tetragonal ordered Cd0.5Zn0.5O (P4/mmm, tetragonal), (1 1 0) face, 4.5 Å film by PW91 → electron affinity 4.53 eV